Calculated properties

With r²SCAN ΔSCF, we obtain for an O atom (of a hydroxyl; neighbours Zn at 1.97 Å (which has 4 O), Zn at 2.17 Å (4 O), In at 2.20 Å (5 O); H at 0.970 Å; 0.97 Å from the defect) at interstitial H (charge +1; as a hydroxyl; nearest metals Zn at 2.4 Å, In at 2.6 Å, Zn at 2.6 Å, Zn at 2.8 Å and In at 2.9 Å) in amorphous InGaZnO4 of low density (5.24 g/cm³) (remark: a learned potential made the glass; without the cell's charged background, about 0.2 eV higher per unit of positive charge) an O 1s core-level binding energy shift relative to the O average in the defect-free film of 2.18 eV.
Calculations on the reaction Al(N(CH3)2)Br2* → AlBr2* + N(CH3)2* on Al-terminated Al3Ta(110) with harmonic transition-state theory on RPBE//rev-vdW-DF2 yield a log10(kf/s⁻¹) at 200 °C of 2.8, a log10(kf/s⁻¹) at 300 °C of 4.7, a log10(kf/s⁻¹) at 400 °C of 6.0, a log10 of the reverse rate constant in s⁻¹ at 300 °C, per site at unit coverages of 7.6 and a log10 of the fraction of gas-phase collisions with the surface that lead to reaction at 300 °C of -0.9.
Calculations on Y-doped antipolar orthorhombic Pbca ZrO₂ with 6.25% Y on the cation sites and 1.56% charge-compensating O vacancies on the O sites (clamped to the polar phase's (111) plane at +2% biaxial strain, in its own lowest orientation, one quasi-random Zr30Y2O63 cell) with HSE06 on r²SCAN+rVV10 geometries (remark: not checked against measurements) yield a ΔE_HOMO relative to the polar Pca2_1 film, aligned at the anions of -0.07 eV and a ΔEC relative to the polar Pca21 film (aligned at the anions) of 0.11 eV.
With HSE06, we obtain for the Si vacancy complexed with a Ga substitutional on Si in zinc-blende SiGe (space group #216) (an ordered alloy, net spin 1 μB at charge 0 and 0 μB at charge -1) (remark: the same atoms are lower as another defect; the spin is unsure; may be a broken-symmetry spin state) a ΔQ in the one-dimensional configuration coordinate diagram (0/-1) of 2.78 amu^½ Å and a maximum ionic displacement between the 0 and -1 charge states of 0.27 Å.